Simulation summary

LDA run on Pt3AgAu in P1 finished: density of states within about 0.4 eV of the Fermi energy = 0.906 states/eV per atom
PBEsol run on ErMoO4 in I41/amd finished: D_calc = 6.314 g cm⁻³, mean nearest-neighbour distance = 1.879 Å, unit-cell parameter a = 7.284 Å, cell parameter along the c axis = 6.487 Å, mean Er-site bond distance (CN = 8) = 2.412 Å